DFT results

According to ωB97M(2)//PBE0-D3(BJ), gaseous MnBr has an energy of the broken-symmetry quintet relative to the septet of 52.2 kJ/mol.

At the r2SCAN-D4//PBE0-D3(BJ) level, gaseous MnI shows an energy of the broken-symmetry quintet relative to the septet of 76.7 kJ/mol.